DFT results

* hydroxylated α-Al2O3(0001), with 15.3 bridging OH per nm², ordered monolayer of the silanetriol C4H12O3Si (O-H* + R-Si(OH)3 → O-Si(OH)2R* + H2O, R = butyl), 3.41 molecules per nm², 2 per cell: rev-vdW-DF2 (remark: this kind of calculation missed its lab check; the silanes aren't cross-linked) monolayer thickness (top atom of the uncoated surface to top atom of the molecules, excluding H) 6.5 Å
* 4H-SiC (P63mc), As on Si's site, on the 2a site with 4 C neighbours at a mean 1.88 Å, with the pure elements as reservoirs: HSE06 (remark: not checked against measurements) formation energy with the Fermi level at midgap 2.26 eV, equilibrium charge state for a mid-gap Fermi level 1 e, defect formation energy of the +1 charge state for EF at the valence band edge 0.69 eV
* gas-phase dissociative ionization e⁻ + InEt2Cl → InEt2 + Cl⁺ + 2 e⁻: B2GP-PLYP-D3(BJ)//ωB97X-D3(BJ) (remark: not checked against measurements) 0 K thermochemical threshold energy 17.20 eV
* oxygen interstitial defect in a-In-Ga-O, In/Ga = 2/1, charge -2, as an oxide ion, with O bonded to Ga at 1.94 Å, In at 2.19 Å, In at 2.35 Å, In at 2.35 Å: r2SCAN (remark: a learned potential made the glass) highest harmonic LVM wavenumber of the defect in a rigid host 504 cm^-1, Bader charge q_Bader of that O -1.31 e
* Hf0.5Zr0.5O2 in the tetragonal P42/nmc phase with 6.25% cerium substitution on the cation sublattice, film constrained in plane to the (111) net of the polar phase, biaxially strained by +2%, own lowest-energy orientation, alloy modeled by one Hf15Zr15Ce2O64 SQS: HSE06 on r2SCAN+rVV10 geometries (remark: the same calculation in r2SCAN+rVV10 missed its lab check; the tetragonal cell is distorted, and is tetragonal only on average) energy above the polar Pca2_1 film 22.1 meV per formula unit
* gas-phase dissociation SiMeEt⁻ → SiEt⁻ + CH3: ωB97M-V//ωB97X-D3(BJ) (remark: not checked against measurements) dissociation energy (T = 0 K) 2.85 eV
* AlSb (F-43m), Mo on Al's site: HSE06 zero-phonon line (ZPL) for hole capture at q = -1 1.10 eV, relaxation energy E_rel (hole capture, initial charge -1) 0.16 eV, avg. phonon energy (h⁺ capture at q = -1) 29 meV, lower bound on the HR factor for hole capture at charge -1 5.5, classical NMP hole-capture barrier (initial charge state -1) 1.42 eV, vertical emission energy for radiative hole capture by the -1 state 0.94 eV
* clean β-Ga2O3(010) surface, reaction GaCl3* + pyridine(g) → GaCl3(py)* (py = pyridine) at a top Ga atom (originally bonded to 3 O), in-plane supercell area: 1.37 nm2: r2SCAN+rVV10 (remark: not checked against measurements; a state may be metastable; the surface is metastable, as it has a lower form) ΔE of ligand uptake -0.91 eV
* amorphous InGaZnO4, O atom (of a hydroxyl; neighbours In at 2.15 Å (which has 6 O), Zn at 2.25 Å (5 O), In at 2.31 Å (6 O); H at 0.975 Å; 0.97 Å from the defect) at interstitial H (charge -1; as a hydroxyl; nearest metals Ga at 2.7 Å, In at 2.8 Å, In at 2.8 Å, Zn at 2.9 Å and In at 2.9 Å): HSE06 ΔSCF on r2SCAN geometries (remark: a learned potential made the glass; it may ionize in a larger cell; metals trap two of the electrons, and in HSE06 such forms are almost never as stable as charge +1; without the cell's charged background, about 0.2 eV higher per unit of positive charge) O 1s BE shift vs. mean O BE of the defect-free film 0.75 eV
* amorphous SiO2 with 4.1 OH per 100 Å² of surface, reaction OH* + Hacac → acac* + H2O (Hacac = acetylacetone (enol)), in-plane cell area 1.45 nm², pressure of the gas 10 Pa: transition-state theory on HSE06-D3(BJ)//r2SCAN+rVV10 (remark: r2SCAN+rVV10 missed its lab check on sticking probabilities; a higher saddle may lie on the way; one patch of a glass that a learned potential made; the slab has a lower form) kB T² d ln k/dT for the reaction from the adsorbed state at 250 °C 1.43 eV, log10 of the rate constant from the adsorbed state in s⁻¹ at 250 °C -2.0, log10 kr (reverse reaction, kr in s⁻¹) at 250 °C 10.3, log10 of the reaction probability at 250 °C -9.6
* AlCLa3 (Pm-3m), r2SCAN-optimized geometry: LAK + Boltzmann transport with a constant mean free path (remark: the same calculation in r2SCAN missed its lab check) apparent charge-carrier density from the modulus of the mean Hall constant at 295 K 1.36 ×10²² cm⁻³, μH(295 K) per nm of mean free path 1.02 cm² V⁻¹ s⁻¹
* gaseous CH2Br2, name: dibromomethane: ωB97M-V//ωB97X-D3(BJ) proportion of Br 4p character in the vertically ionised molecular orbital 100 %, root-mean-square radius of the orbital emptied on vertical ionisation 2.0 Å
* perovskite SrTiO3 with 1 Sr vacancy and 1 O vacancy in 4 formula units, lowest arrangement found, stress-free, space group P1: DD-PBE0 on r2SCAN+rVV10 geometries (remark: not checked against measurements) computed VBM–CBM gap 3.89 eV
* trimolybdenum silicide (Pm-3n), boron at an interstitial site (B_i): PBEsol + defect scattering theory (remark: not checked against measurements) dρ_0/dc (c → 0) 14.1 μΩ cm per at.%
* Sn-doped Si3Ge (P-4m2, 0.694% of Si sites substituted, 2.5×10²⁰ cm⁻³), ordered alloy, periodic array of neutral dopants, site beside 2 Si and 2 Ge, at the undoped r2SCAN lattice, site symmetry mm2, no spin-orbit coupling: TASK on r2SCAN geometries (remark: not checked against measurements; another form is close in energy, and other methods may prefer it) energy of the conduction valley at 0.33 of the way from Γ to Z relative to the band edge (undoped host) 0.254 eV, change on doping in the energy of the conduction valley at 0.33 of the way from Γ to Z relative to the band edge -0.002 eV
* single Cl adatom on a freestanding 1T-PtSe2 monolayer: r2SCAN+rVV10 (remark: not checked against measurements) binding energy of the free neutral atom to the sheet (positive if bound) 1.32 eV
* decomposition of adsorbed SiH3SiH2 to adsorbed SiH3 and adsorbed SiH2 on the Mo(110) surface: rev-vdW-DF2 (remark: the saddle is mainly another motion than the bond's breaking; further bonds break past the saddle) d(Si–Si) at the saddle point for the bond being cleaved 2.33 Å, TS imaginary mode frequency with a frozen slab (absolute value) 130 cm^-1, q_Bader(ads) at the TS -0.44 e, E_ZPE(TS) − E_ZPE(IS) -0.03 eV
* gaseous W(CO)3(PH3), name: tricarbonyl(phosphine)tungsten: binary-encounter-Bethe (BEB) theory on Hartree-Fock orbitals with an ωB97M-V threshold (remark: not checked against measurements; Hartree-Fock's electronic state may differ from DFT's) maximum total electron ionization cross section σ_max 18.6 Å², electron energy at the peak of the ionisation cross section 76 eV
* Si-for-Ga substitution with extra H near the interface of a-SiO2 capping a-InGaZnO4 (model 2), d_int = 4.2 Å (in a-InGaZnO4, from interface #1): r2SCAN (remark: one site in one model; shallow levels aren't counted) stable charge q between the valence and conduction band edges of a-InGaZnO4 2 e
* La3Pt2 (R-3), r2SCAN-optimized geometry: HSE06 + Boltzmann transport with a constant mean free path (remark: the same calculation in r2SCAN missed its lab check; the mean Hall coefficient's sign depends on the scattering that is assumed) apparent charge-carrier density from the modulus of the mean Hall constant at 295 K 1.90 ×10²² cm⁻³, μH(295 K) per nm of mean free path 1.14 cm² V⁻¹ s⁻¹
* the aqueous conversion of [TiF5(H2O)]²⁻ (octahedral, doublet) to [TiF5]²⁻ (trigonal bipyramidal, doublet), balanced by liquid water: r2SCAN-D4/SMD//B3LYP-D4 with no outer waters (remark: not checked against measurements) standard Gibbs free energy change at 25 °C 6.0 kJ/mol
* pristine NiAl (110) facet, surface Al atom (bonded to 6 Ni and 2 Al, and to C and Al of the adsorbate; 0.3 Å above the adsorbate-free surface's top heavy atom) beside intact adsorbed AlMe3, coverage = 1.08/nm2: PBEsol ΔSCF on r2SCAN+rVV10 geometries (remark: its lab check passed, but had no case like this) XPS chemical shift of Al 2p3/2 from the substrate component 0.27 eV
* AsH3 adsorbed on TiN(111), with a full layer of O in the places of the next N, coverage 1.08 per nm², intact: r2SCAN+rVV10 (remark: an idealized termination) d_min(As_ads···O_surf), nonbonded 3.12 Å, largest adsorption-induced change in As-H bond length 0.002 Å
* bare Ru(0001), reaction [C6H17NSi2]H* + Hf(NMe2)4 → [C6H17NSi2]Hf(NMe2)3* + HNMe2 (Hf(NMe2)4 = tetrakis(dimethylamido)hafnium) at a full inhibitor layer of hexamethyldisilazane (bound by SiMe3(NHSiMe3) → Si2C6H18N* + ½ H2; 1.9 per nm²), 1.57 nm² cell: rev-vdW-DF2//r2SCAN+rVV10 (remark: not checked against measurements; other bonds change too) transition-state level, with the zero of energy at the separated reactants 0.00 eV, activation barrier from the adsorbed state 0.53 eV, reaction energy with the products still adsorbed, referenced to the separated reactants -0.81 eV, net reaction energy with reactants and products at infinite separation -0.20 eV
* BGe3Ta5 (P6_3/mcm), r2SCAN-optimized geometry: LAK mean Fermi velocity vF 4.76 ×10⁵ m/s
* aqueous cleavage of the B-N bond of B(OH)2-NHB(NH2)2 (a cluster model of boron nitride) by water (helped by H3PO4), associative attack at 1 molar etchant, with 3 more water molecules included explicitly: ωB97M-V/C-PCM//B3LYP-D4 (remark: this method missed its lab check; the change with temperature is unreliable) log10 of the Eyring rate constant per bond (s⁻¹) at 80 °C and 1 M etchant 4.4, log10 of the Eyring rate constant per bond (s⁻¹) at 160 °C and 1 M etchant 4.0
* reaction SiOCH3* → CH3O* + Si* on Si-terminated HfSi(210) (axes b < c < a): r2SCAN+rVV10//rev-vdW-DF2 (remark: the same calculation in rev-vdW-DF2 missed its lab check) Ea from the adsorbed reactant 0.50 eV
* scandium monosilicide (Cmcm), 0.2 at% Sc above stoichiometry: r2SCAN + dilute-defect thermodynamics (remark: this method missed its lab check on diffusion in compounds; a lower path may exist) sum of effective vacancy formation and migration energies for Si vacancy diffusion along b at 300 °C 4.50 eV, effective activation energy for diffusion along b via the Si antisite-vacancy pair at 300 °C (formation + migration) 11.94 eV, effective diffusion activation energy parallel to b at 300 °C, divacancy mechanism, including formation and migration terms 5.48 eV, effective activation energy for diffusion via Si interstitials along the b axis at 300 °C (formation + migration) 6.81 eV
* amorphous In-Ga-Zn oxide (In:Ga:Zn = 1:3:2), Zn atom (bonded to 4 O at 1.88 to 2.09 Å), defect-free, quenched sample 2: r2SCAN (remark: such values missed their lab check; a learned potential made the glass; the sign means little, as η is near 1) ⁶⁷Zn quadrupole coupling constant (C_Q) 23.7 MHz, asymmetry parameter η of the electric field gradient tensor 0.93
* amorphous HfO2 on amorphous InGaZnO4, Zn atom (bonded to 5 O at 1.98 to 2.25 Å; 6.8 Å into the amorphous InGaZnO4 from the interface) in a stack: HSE06 (remark: one small model of the interface) q_IAO(Zn) in the ground state 1.54 e
* *SiHCH2CHCH2 → *SiCH2CHCH2 + *H on the Co/Si-terminated CoSi2(110) facet: harmonic transition-state theory on rev-vdW-DF2 (remark: this method missed its lab check on barriers; the surface itself rearranges; the saddle has no imaginary mode on a rigid slab) log10 of the forward rate constant in s⁻¹ at 200 °C 7.1, log10 of the forward rate constant in s⁻¹ at 300 °C 8.5, log10 of the forward rate constant in s⁻¹ at 400 °C 9.6
* oxygen vacancy with incorporated fluorine near the interface between amorphous Al2O3 and the amorphous InGaZn4O7 beneath it, d_int = 6.4 Å (in a-InGaZn4O7, from interface #1): HISS (remark: one site in one model; not checked against measurements) energy required to remove the F atom to a free neutral atom at fixed defect charge +1 5.72 eV, dissociation energy for release of a free F atom, EF = E_CBM of a-InGaZn4O7 4.61 eV